Calculated properties

AlTi (P4/mmm, no. 123), freestanding 1.83-nm-thick (001)-oriented thin film, indices of the four-atom cell, 9 atomic layers, both faces Al-terminated, 300 K, current along [100] by r2SCAN meta-GGA (remark: not checked against measurements) -> ballistic conductance per width (Fermi level shifted by -0.2 eV) 17.0 G₀/nm, ballistic conductance per width (Fermi level shifted by -0.1 eV) 16.6 G₀/nm, ballistic conductance per width (Fermi level shifted by +0.1 eV) 14.1 G₀/nm, ballistic conductance per width (Fermi level shifted by +0.2 eV) 12.4 G₀/nm
clean amorphous InGaZnO4, Cl atom (bonded to O and Zn of the surface) of reacted Cl2 (split into Cl (on Zn) and Cl (on O and Zn)), coverage 0.86 per nm² by PBEsol ΔSCF on r²SCAN+rVV10 geometries (remark: its lab check passed, but had no case like this; one small patch, and a learned potential made the glass; other products may be lower; less sure, as electrons probably drifted into a level that the hole pulls down) -> core-level Cl 2p3/2 binding energy (from the vacuum level of the adsorbate-free surface, calibrated to one measured line) 206.83 eV
W interstitial inside the layer of free-standing monolayer 2H-WTe2 by HSE06 hybrid DFT (remark: not checked against measurements) -> formation energy when neutral (from bcc W) 2.34 eV, formation energy when neutral (W-rich) 2.34 eV, formation energy when neutral (Te-rich) 2.73 eV
CF3CHCF3 + H⁻ channel of DEA to gaseous CF3CH2CF3, parent molecule: 1,1,1,3,3,3-hexafluoropropane by PBE0-D3(BJ)//ωB97X-D3(BJ) (remark: not checked against measurements) -> thermochemical threshold energy at 0 K 3.73 eV
H3PO4-facilitated splitting of the Si–N linkage of SiF3-NHSiH3 (a molecular model of silicon nitride) by water in aqueous media, 3 further explicit waters, etchant at 1 mol/L, associative path by B3LYP-D4/C-PCM (remark: this method missed its lab check; ωB97M-V's Si-N barriers are far below those from measured etch rates) -> Gibbs energy rise at 25 °C (between the two points that set ωB97M-V's barrier) 19.5 kJ/mol
pristine rhodium (111) substrate, surface Rh atom (bonded to H and 9 Rh, and to Si of the adsorbate; 0.1 Å above the adsorbate-free surface's top heavy atom; one of 2 alike) beside reacted SiH2(NMe2)2 (split into C4H12N2Si (on Rh) and 2 × H (on Rh)), coverage 1.01 per nm² by r²SCAN ΔSCF on r²SCAN+rVV10 geometries (remark: its lab check passed, but had no case like this; other products may be lower) -> core-level Rh 3d5/2 binding energy (from the Fermi level, calibrated to one measured line) 307.07 eV, core-level Rh 3d5/2 binding-energy shift (relative to the substrate's own line) -0.15 eV, initial-state part of the Rh 3d5/2 shift (relative to the substrate's own line) -0.44 eV, final-state (screening) part of the Rh 3d5/2 shift (relative to the substrate's own line) 0.29 eV
free-standing (111) slab of nonpolar orthorhombic (Pbcn) ZrO2 with 5 cation layers, indexed on a 5.0 × 5.6 × 5.2 Å cell, bare by r²SCAN+rVV10 (remark: not checked against measurements) -> energy of the crystal that it was cut from relative to the bulk monoclinic (P21/c) phase 142.5 meV per cation
single adatom of Ru at a step of type A (square microfacet) on Ru(0001), its edge row having Ag in every third site by transition-state theory on RPBE with PBEsol's prefactor (remark: the same calculation in r2SCAN+rVV10 missed its lab check on barriers; the adatom is metastable, as it's lower once it enters or rearranges the surface; the added element's arrangement is assumed; the prefactor is assumed, and may be tenfold off) -> rate per path of descending the step by exchange (25 °C) 18000 s⁻¹, rate per path of descending the step by exchange (100 °C) 800000 s⁻¹, rate per path of descending the step by exchange (250 °C) 6.3e+07 s⁻¹, rate per path of descending the step by exchange (400 °C) 7.1e+08 s⁻¹
reaction Ti(HN(CH3)2)(N(CH3)2)(NH2)* → Ti(N(CH3)2)(NH2)* + HN(CH3)2* on N/Ti-terminated TiN(100) by harmonic transition-state theory on rev-vdW-DF2 (remark: this method missed its lab check on barriers) -> log10 of the forward rate constant in s⁻¹ (200 °C) 7.6, log10 of the forward rate constant in s⁻¹ (300 °C) 8.7, log10 of the forward rate constant in s⁻¹ (400 °C) 9.5, log10 of the backward rate constant in s⁻¹ (300 °C, per site at unit coverages) 7.9
Mn solute at the Σ5(310)[001] STGB in fcc Ir, substituting for Ir 0.6 Å from the boundary plane, one solute atom per 0.94 nm² by r2SCAN meta-GGA (remark: this method missed its lab check) -> segregation energy from a substitutional site in bulk Ir (negative if bound) 0.36 eV
Ru segregated at the Σ5 (310)[001] symmetric tilt grain boundary in bcc Mo, one solute atom per 0.78 nm² by r2SCAN meta-GGA (remark: not checked against measurements) -> free-surface segregation energy from a substitutional site in bulk Mo (negative if bound) (solute at its most stable site on either fracture surface) -0.93 eV
Cu (Fm-3m), (320) surface, unreconstructed, vicinal to (110) by DFT (PBEsol) (remark: not checked against measurements) -> work function 4.44 eV; vs experiment: Cu (Fm-3m): work function = 4.46 eV (polycrystal, contact potential)